Simulation summary

Calculations on orthorhombic intermetallic BaIrAl (Pnma) with r²SCAN yield a states at Fermi level with spin-orbit coupling of 0.50 per eV per atom.

Calculations on tetragonal intermetallic Ti2Pt2GaBi (I-42d) with r²SCAN yield an electrons per atom (filled shells, Ti 3d) of 2.8, a band centre from the valence band top (filled shells, Ti 3d) of -1.75 eV, an electrons per atom (filled shells, Pt 5d) of 8.9, a band centre from the valence band top (filled shells, Pt 5d) of -3.98 eV, an electrons per atom (filled shells, Ga 4s) of 1.3 and a band centre from the valence band top (filled shells, Ga 4s) of -6.45 eV.